Compound, System, Method, Remark, Result
the gas-phase reaction AlMe3 + HF → AlMe2F + CH4, -, transition-state theory on r2SCAN-D4//PBE0-D3(BJ), not checked against measurements; the reactants first form a complex; the barrier from the reactants' complex may be much higher; at the collision or kT/h limit, log10 of the pseudo-first-order rate constant in s⁻¹ at 100 Pa of co-reactant and 200 °C 7.0
gas-phase reaction SiMe3Cl + HF → SiMe2FCl + CH4, -, transition-state theory on r2SCAN-D4//PBE0-D3(BJ), not checked against measurements; the barrier from the reactants' complex may be much higher, log10 of the pseudo-first-order rate constant in s⁻¹ at 100 Pa of co-reactant and 200 °C -10.4; log10 of the pseudo-first-order rate constant in s⁻¹ at 100 Pa of co-reactant and 300 °C -8.1; log10 of the pseudo-first-order rate constant in s⁻¹ at 100 Pa of co-reactant and 400 °C -6.5
gas-phase reaction SnF4 + H2O → SnF3(OH) + HF, -, transition-state theory on ωB97M(2)//PBE0-D3(BJ), not checked against measurements; the saddle lies below the separated products; the reactants first form a complex; the barrier from the reactants' complex may be much higher, log10 of the pseudo-first-order rate constant in s⁻¹ at 100 Pa of co-reactant and 200 °C 3.0; log10 of the pseudo-first-order rate constant in s⁻¹ at 100 Pa of co-reactant and 300 °C 3.0; log10 of the pseudo-first-order rate constant in s⁻¹ at 100 Pa of co-reactant and 400 °C 3.1
gas-phase reaction RhCp(cod) + NH3 → Rh(NH2)(cod) + CpH, "cod: 1,5-cyclooctadiene", transition-state theory on r2SCAN-D4//PBE0-D3(BJ), not checked against measurements; the saddle lies below the separated products; the barrier from the reactants' complex may be much higher, log10 of the pseudo-first-order rate constant in s⁻¹ at 100 Pa of co-reactant and 200 °C -13.4; log10 of the pseudo-first-order rate constant in s⁻¹ at 100 Pa of co-reactant and 300 °C -9.9; log10 of the pseudo-first-order rate constant in s⁻¹ at 100 Pa of co-reactant and 400 °C -8.1
gas-phase reaction WO2I2 + NH3 → WO2I(NH2) + HI, -, transition-state theory on CCSD(T)//PBE0-D3(BJ), not checked against measurements; the barrier from the reactants' complex may be much higher, log10 of the pseudo-first-order rate constant in s⁻¹ at 100 Pa of co-reactant and 200 °C -6.2; log10 of the pseudo-first-order rate constant in s⁻¹ at 100 Pa of co-reactant and 300 °C -4.7; log10 of the pseudo-first-order rate constant in s⁻¹ at 100 Pa of co-reactant and 400 °C -3.6
gas-phase reaction SiHMe3 + H2O → SiHMe2(OH) + CH4, -, transition-state theory on r2SCAN-D4//PBE0-D3(BJ), not checked against measurements; the barrier from the reactants' complex may be much higher, log10 of the pseudo-first-order rate constant in s⁻¹ at 100 Pa of co-reactant and 200 °C -16.9; log10 of the pseudo-first-order rate constant in s⁻¹ at 100 Pa of co-reactant and 300 °C -13.4; log10 of the pseudo-first-order rate constant in s⁻¹ at 100 Pa of co-reactant and 400 °C -11.0
gas-phase reaction Ru(acac)3 + H2O → Ru(OH)(acac)2 + Hacac, acac: acetylacetonato, transition-state theory on PBE0-D3(BJ), not checked against measurements; the saddle lies below the separated products; the barrier from the reactants' complex may be much higher, log10 of the pseudo-first-order rate constant in s⁻¹ at 100 Pa of co-reactant and 200 °C -7.5; log10 of the pseudo-first-order rate constant in s⁻¹ at 100 Pa of co-reactant and 300 °C -5.8; log10 of the pseudo-first-order rate constant in s⁻¹ at 100 Pa of co-reactant and 400 °C -4.5
gas-phase reaction TiCp(NMe2)3 + H2O → TiCp(NMe2)2(OH) + HNMe2, -, transition-state theory on ωB97M-V//PBE0-D3(BJ), not checked against measurements; the barrier from the reactants' complex may be much higher, log10 of the pseudo-first-order rate constant in s⁻¹ at 100 Pa of co-reactant and 200 °C -2.0; log10 of the pseudo-first-order rate constant in s⁻¹ at 100 Pa of co-reactant and 300 °C -1.4; log10 of the pseudo-first-order rate constant in s⁻¹ at 100 Pa of co-reactant and 400 °C -0.9
gas-phase reaction WCl4 + SiH4 → WHCl3 + SiH3Cl, -, transition-state theory on PBE0-D3(BJ), not checked against measurements; oxidative addition wasn't searched, log10 of the pseudo-first-order rate constant in s⁻¹ at 100 Pa of co-reactant and 200 °C -4.1; log10 of the pseudo-first-order rate constant in s⁻¹ at 100 Pa of co-reactant and 300 °C -2.8; log10 of the pseudo-first-order rate constant in s⁻¹ at 100 Pa of co-reactant and 400 °C -1.8
the gas-phase reaction In(iPr-amd)3 + H2O → In(OH)(iPr-amd)2 + HiPr-amd, "iPr-amd: N,N'-diisopropylacetamidinato", transition-state theory on PBE0-D3(BJ), not checked against measurements; the saddle lies below the separated products; the barrier from the reactants' complex may be much higher, log10 of the pseudo-first-order rate constant in s⁻¹ at 100 Pa of co-reactant and 200 °C 0.7; log10 of the pseudo-first-order rate constant in s⁻¹ at 100 Pa of co-reactant and 300 °C 0.9; log10 of the pseudo-first-order rate constant in s⁻¹ at 100 Pa of co-reactant and 400 °C 1.0
gas-phase reaction VOCl3 + NH3 → VOCl2(NH2) + HCl, -, transition-state theory on PBE0-D3(BJ), not checked against measurements; the barrier from the reactants' complex may be much higher, log10 of the pseudo-first-order rate constant in s⁻¹ at 100 Pa of co-reactant and 200 °C -4.4; log10 of the pseudo-first-order rate constant in s⁻¹ at 100 Pa of co-reactant and 300 °C -3.1; log10 of the pseudo-first-order rate constant in s⁻¹ at 100 Pa of co-reactant and 400 °C -2.2
gas-phase reaction V(NEtMe)4 + H2O → V(NEtMe)3(OH) + HNEtMe, -, transition-state theory on ωB97M-V//PBE0-D3(BJ), not checked against measurements; the barrier from the reactants' complex may be much higher, log10 of the pseudo-first-order rate constant in s⁻¹ at 100 Pa of co-reactant and 200 °C -1.0; log10 of the pseudo-first-order rate constant in s⁻¹ at 100 Pa of co-reactant and 300 °C -0.6; log10 of the pseudo-first-order rate constant in s⁻¹ at 100 Pa of co-reactant and 400 °C -0.3
gas-phase reaction TaH5 + NH3 → TaH4(NH2) + H2, -, transition-state theory on ωB97M(2)//ωB97M-V, not checked against measurements; the reactants first form a complex; the barrier from the reactants' complex may be much higher, log10 of the pseudo-first-order rate constant in s⁻¹ at 100 Pa of co-reactant and 300 °C 6.3; log10 of the pseudo-first-order rate constant in s⁻¹ at 100 Pa of co-reactant and 400 °C 5.8
the gas-phase reaction ZrBr4 + HF → ZrFBr3 + HBr, -, transition-state theory on CCSD(T)//PBE0-D3(BJ), not checked against measurements; the barrier from the reactants' complex may be much higher, log10 of the pseudo-first-order rate constant in s⁻¹ at 100 Pa of co-reactant and 200 °C 2.1; log10 of the pseudo-first-order rate constant in s⁻¹ at 100 Pa of co-reactant and 300 °C 2.4; log10 of the pseudo-first-order rate constant in s⁻¹ at 100 Pa of co-reactant and 400 °C 2.6
gas-phase reaction In(NEtMe)3 + NH3 → In(NH2)(NEtMe)2 + HNEtMe, -, transition-state theory on PBE0-D3(BJ), not checked against measurements; the saddle lies below the separated products; the reactants first form a complex; the barrier from the reactants' complex may be much higher, log10 of the pseudo-first-order rate constant in s⁻¹ at 100 Pa of co-reactant and 200 °C 5.7; log10 of the pseudo-first-order rate constant in s⁻¹ at 100 Pa of co-reactant and 300 °C 5.1; log10 of the pseudo-first-order rate constant in s⁻¹ at 100 Pa of co-reactant and 400 °C 4.6
gas-phase reaction Ir(iPr-amd)(CO)2 + NH3 → Ir(NH2)(CO)2 + HiPr-amd, "iPr-amd: N,N'-diisopropylacetamidinato", transition-state theory on r2SCAN-D4//PBE0-D3(BJ), not checked against measurements; the saddle lies below the separated products; the barrier from the reactants' complex may be much higher, log10 of the pseudo-first-order rate constant in s⁻¹ at 100 Pa of co-reactant and 200 °C -4.8; log10 of the pseudo-first-order rate constant in s⁻¹ at 100 Pa of co-reactant and 300 °C -2.4; log10 of the pseudo-first-order rate constant in s⁻¹ at 100 Pa of co-reactant and 400 °C -0.7
gas-phase reaction Ru(EtCp)2 + H2 → Ru(EtCp)H + EtCpH, -, transition-state theory on PBE0-D3(BJ), not checked against measurements; the saddle lies below the separated products; oxidative addition wasn't searched, log10 of the pseudo-first-order rate constant in s⁻¹ at 100 Pa of co-reactant and 200 °C -26.9; log10 of the pseudo-first-order rate constant in s⁻¹ at 100 Pa of co-reactant and 300 °C -20.2; log10 of the pseudo-first-order rate constant in s⁻¹ at 100 Pa of co-reactant and 400 °C -16.1
the gas-phase reaction TiMe4 + NH3 → TiMe3(NH2) + CH4, -, transition-state theory on CCSD(T)//PBE0-D3(BJ), not checked against measurements; the barrier from the reactants' complex may be much higher, log10 of the pseudo-first-order rate constant in s⁻¹ at 100 Pa of co-reactant and 200 °C -2.9; log10 of the pseudo-first-order rate constant in s⁻¹ at 100 Pa of co-reactant and 300 °C -1.9; log10 of the pseudo-first-order rate constant in s⁻¹ at 100 Pa of co-reactant and 400 °C -1.1
gas-phase reaction SnCl4 + H2S → SnCl3(SH) + HCl, -, transition-state theory on ωB97M(2)//PBE0-D3(BJ), not checked against measurements; the barrier from the reactants' complex may be much higher, log10 of the pseudo-first-order rate constant in s⁻¹ at 100 Pa of co-reactant and 200 °C -6.2; log10 of the pseudo-first-order rate constant in s⁻¹ at 100 Pa of co-reactant and 300 °C -4.6; log10 of the pseudo-first-order rate constant in s⁻¹ at 100 Pa of co-reactant and 400 °C -3.4
gas-phase reaction TaEt5 + H2S → TaEt4(SH) + C2H6, -, transition-state theory on ωB97M(2)//PBE0-D3(BJ), not checked against measurements; the barrier from the reactants' complex may be much higher, log10 of the pseudo-first-order rate constant in s⁻¹ at 100 Pa of co-reactant and 200 °C -1.5; log10 of the pseudo-first-order rate constant in s⁻¹ at 100 Pa of co-reactant and 300 °C -1.0; log10 of the pseudo-first-order rate constant in s⁻¹ at 100 Pa of co-reactant and 400 °C -0.6
the gas-phase reaction P(OEt)3 + H2O → P(OH)(OEt)2 + EtOH, -, transition-state theory on PBE0-D3(BJ), not checked against measurements; the barrier from the reactants' complex may be much higher, log10 of the pseudo-first-order rate constant in s⁻¹ at 100 Pa of co-reactant and 200 °C -15.0; log10 of the pseudo-first-order rate constant in s⁻¹ at 100 Pa of co-reactant and 300 °C -12.1; log10 of the pseudo-first-order rate constant in s⁻¹ at 100 Pa of co-reactant and 400 °C -9.9
gas-phase reaction Ag(Me-amd) + H2O → Ag(OH) + HMe-amd, "Me-amd: N,N'-dimethylacetamidinato", transition-state theory on PBE0-D3(BJ), not checked against measurements; the saddle lies below the separated products; the reactants first form a complex; the barrier from the reactants' complex may be much higher, log10 of the pseudo-first-order rate constant in s⁻¹ at 100 Pa of co-reactant and 200 °C 2.2; log10 of the pseudo-first-order rate constant in s⁻¹ at 100 Pa of co-reactant and 300 °C 3.1; log10 of the pseudo-first-order rate constant in s⁻¹ at 100 Pa of co-reactant and 400 °C 3.8
the gas-phase reaction ZnF2 + NH3 → ZnF(NH2) + HF, -, transition-state theory on r2SCAN-D4//PBE0-D3(BJ), not checked against measurements; the saddle lies below the separated products; the reactants first form a complex; the barrier from the reactants' complex may be much higher, log10 of the pseudo-first-order rate constant in s⁻¹ at 100 Pa of co-reactant and 200 °C 3.2; log10 of the pseudo-first-order rate constant in s⁻¹ at 100 Pa of co-reactant and 300 °C 4.0; log10 of the pseudo-first-order rate constant in s⁻¹ at 100 Pa of co-reactant and 400 °C 4.5
gas-phase reaction Ru(tBu-amd)2(CO)2 + NH3 → Ru(NH2)(tBu-amd)(CO)2 + HtBu-amd, "tBu-amd: N,N'-di-tert-butylacetamidinato", transition-state theory on r2SCAN-D4//PBE0-D3(BJ), not checked against measurements; the saddle lies below the separated products; the barrier from the reactants' complex may be much higher, log10 of the pseudo-first-order rate constant in s⁻¹ at 100 Pa of co-reactant and 200 °C -4.9; log10 of the pseudo-first-order rate constant in s⁻¹ at 100 Pa of co-reactant and 300 °C -3.8; log10 of the pseudo-first-order rate constant in s⁻¹ at 100 Pa of co-reactant and 400 °C -2.9